Calculated properties

formula; space group; system; functional; result
PbTeO3 (lead tellurite); P2_1/m; under uniaxial strain of -2% in the [010] direction; r2SCAN meta-GGA; "longest Pb–X distance (X = first-shell neighbor) 2.738 Å; mean lateral strain ε_lat 0.686 %"
PbHgSSe; Pmm2; at 3 GPa; GGA-PBEsol; "longest Pb–X distance (X = first-shell neighbor) 2.887 Å; relative change in volume ΔV/V_0 -7.554 %"
Pb2ZrTiO6; Pmm2; +3.6% biaxial strain in the (001) plane; GGA-PBE; "longest Pb–X distance (X = first-shell neighbor) 3.031 Å; relative change in the (001) interplanar spacing -6.085 %"
ScPb2NbO6; Amm2; -; GGA-PBE; longest Pb–X distance (X = first-shell neighbor) 2.468 Å